First-principles data

PBE+D3(BJ) run on VTeSe (P3m1), sheet, 3 layers finished: DOS near E_F (about ±0.2 eV) = 0.560 states/eV per atom, spin polarisation near the Fermi level = -2.40 %, maximum atom-resolved spin moment = 0.818 μ_B
DFT (PBEsol) run on Pt₂Ga₃ (P3̄m1, trigonal), (0001) face, 5.3 Å film (remark: doubtful) finished: DOS near E_F (about ±0.2 eV) = 0.293 states/eV per atom
DFT (PBE) run on CaCuP (P6₃/mmc, hexagonal) (remark: doubtful) finished: DOS near E_F (about ±0.2 eV) = 0.092 states/eV per atom
DFT (PBEsol) run on Ni₂GaSb (Pmn2₁, orthorhombic) finished: DOS near E_F (about ±0.2 eV) = 0.314 states/eV per atom
rev-vdW-DF2 run on FeBi2Se4 (R-3m) finished: DOS near E_F (about ±0.2 eV) = 0.547 states/eV per atom, spin polarisation near the Fermi level = -92.98 %, maximum atom-resolved spin moment = 3.274 μ_B
DFT (PBEsol) run on nickel monosilicide (NiSi) (Pmmn, orthorhombic), (100) face, 5.9 Å film finished: DOS near E_F (about ±0.2 eV) = 0.367 states/eV per atom
DFT (PBE) run on Sc2AlAs3 (Immm), (001) surface, 5.7 Å film finished: DOS near E_F (about ±0.2 eV) = 0.530 states/eV per atom
DFT (PBE) run on CsCl-type HfRu, (110) face, 13.6 Å film finished: DOS near E_F (about ±0.2 eV) = 0.521 states/eV per atom